DFT results

At the DFT-PBEsol level, Zn5In2S8 [I-4m2] (-0.8% uniaxial strain along [110]) shows a m$_{e}$* of 0.17 mₑ.

At the MN12-L level, CdCoCsH$_{6}$ [P312] (pressure: 12 GPa) shows a m$_{e}$* of 1.19 mₑ.

At the HLE16 level, NaInSb [P1] (remark: doubtful) shows a m$_{e}$* of 0.30 mₑ.

According to LMBJ, SrSnO$_{3}$ (strontium stannate) [Imma] (biaxially strained by -2% in the (100) plane) has a m$_{e}$* of 0.38 mₑ.

According to DFT-r2SCAN, NaGeBiTe3 [P3m1] (+2% uniaxial strain along [0001]) has a m$_{e}$* of 0.19 mₑ.

According to WC, HLaS [P$\bar{6}$m2] (pressure: 6 GPa) has a m$_{e}$* of 0.36 mₑ.

According to GLLB-SC, SSe$_{2}$ [P2$_{1}$] (pressure: 8 GPa) has a m$_{e}$* of 0.39 mₑ.

At the r2SCAN+D3(BJ) level, Br$_{3}$I [P$\bar{1}$] (pressure: 2 GPa) (remark: doubtful) shows a m$_{e}$* of 0.30 mₑ.

At the DFT-PBEsol level, AsK$_{3}$P$_{2}$ [C2/c] shows a m$_{e}$* of 1.50 mₑ.

At the DFT-PBEsol level, FrHgLiS$_{2}$ [I$\bar{4}$m2] (at the lattice parameters of FrLiHgSe$_{2}$) shows a m$_{e}$* of 0.16 mₑ.

According to DFT-PBEsol, a free-standing 2D crystal of ordered Hf$_{0.8}$Zr$_{0.2}$Se$_{2}$ (isotropic in-plane strain of +0.75%) (remark: doubtful: the result may have an error that comes from the set-up or the analysis) has a m$_{e}$* of 0.32 mₑ.

At the r2SCAN+D3(BJ) level, ordered Hf$_{0.75}$Ti$_{0.25}$S$_{2}$ [R$\bar{3}$m] shows a m$_{e}$* of 0.62 mₑ.